Calculated properties

Ta₂FePtSn₂ (I4̄2d, tetragonal), conduction-band electrons; r2SCAN + SOC (remark: The undoped crystal's own electrons and holes change the coefficient by 10 μV/K or more up to 10¹⁸ per cm³ at 900 K, and the second set's often at heavier doping and lower temperature too. Those values hang on the gap, and on giving electrons and holes the same relaxation time. HSE06 gives these bands a gap of 1.33 eV); peak τ-scaled power factor σS²/τ at 300 K: 7.4 ×10¹⁰ W/(m K² s); peak τ-scaled power factor σS²/τ at 600 K: 17 ×10¹⁰ W/(m K² s); peak τ-scaled power factor σS²/τ at 900 K: 31 ×10¹⁰ W/(m K² s)